Calculated properties

When the reaction O-H* + SiH3Cl → O-SiH2Cl* + H2 on methylated amorphous SiO$_2$ with 2.8 Si-CH$_3$/nm² and 1.4 OH/nm² (model of SiOCH) (1.45 nm² cell, gas at 10 Pa) is calculated with transition-state theory on ωB97M-V//r²SCAN+rVV10 (remark: r2SCAN+rVV10 missed its lab check on sticking probabilities; one patch of a glass that a learned potential made; the slab may have a lower form; with estimated vibrations), the log10(r$_{net}$ / s⁻¹) per site at 150 °C, competing reactions neglected is -13.2, the log10(r$_{net}$ / s⁻¹) per site at 250 °C, competing reactions neglected is -10.6, the log10(r$_{net}$ / s⁻¹) per site at 350 °C, competing reactions neglected is -8.8 and the log10(r$_{net}$ / s⁻¹) per site at 450 °C, competing reactions neglected is -7.5.
When the reaction Mo(CO)6 → Mo(CO)5* + CO at a full inhibitor layer of butanoic acid (bound by nPrCOOH + NH2* → C4H7O2* + NH3; 4.3 per nm²) on amorphous Si3N4 with 4.3 NH2 and 4.3 NH per nm² (1.16 nm² cell, gas at 10 Pa) is calculated with transition-state theory on ωB97M-V//r²SCAN+rVV10 (remark: not checked against measurements; its edge-sharing tetrahedra may be unusually reactive; one patch of a glass that a learned potential made; the slab has a lower form; with estimated vibrations), the log10(r$_{net}$ / s⁻¹) per site at 150 °C, competing reactions neglected is -21.7, the log10(r$_{net}$ / s⁻¹) per site at 250 °C, competing reactions neglected is -17.6 and the log10(r$_{net}$ / s⁻¹) per site at 350 °C, competing reactions neglected is -14.8.
We ran transition-state theory on optB88-vdW//r²SCAN+rVV10 on the reaction Mo(NtBu)2(NMe2)2 → Mo(NtBu)2(NMe2)* + NMe2* (Mo(NtBu)2(NMe2)2 = bis(tert-butylimido)bis(dimethylamido)molybdenum) at a full inhibitor layer of acetic acid (bound by AcOH → C2H3O2* + ½ H2; 7.4 per nm²), less one molecule per cell, on bare W(110) slab (1.48 nm² cell, gas at 10 Pa) (remark: not checked against measurements; from a constrained structure, not a true saddle; the final products' energy is unknown; the inhibitors move aside, over an unknown barrier; with estimated vibrations) and found that its log10(r$_{net}$ / s⁻¹) per site at 150 °C, competing reactions neglected is -53.5, its log10(r$_{net}$ / s⁻¹) per site at 250 °C, competing reactions neglected is -44.5 and its log10(r$_{net}$ / s⁻¹) per site at 350 °C, competing reactions neglected is -38.4.
When the reaction [C8H10N]* + Hf(NMe2)4 → NMe2* + [C8H10N]Hf(NMe2)3* (Hf(NMe2)4 = tetrakis(dimethylamido)hafnium) at a full inhibitor layer of N,N-dimethylaniline (bound by PhNMe2 → C8H10N* + ½ H2; 1.9 per nm²) on bare Ru(0001) slab (1.57 nm² cell, gas at 10 Pa) is calculated with transition-state theory on optB88-vdW//r²SCAN+rVV10 (remark: not checked against measurements; a structure isn't fully relaxed; from a constrained structure, not a true saddle; the final products' energy is unknown; with estimated vibrations), the log10(r$_{net}$ / s⁻¹) per site at 150 °C, competing reactions neglected is -46.2, the log10(r$_{net}$ / s⁻¹) per site at 250 °C, competing reactions neglected is -38.6 and the log10(r$_{net}$ / s⁻¹) per site at 350 °C, competing reactions neglected is -33.5.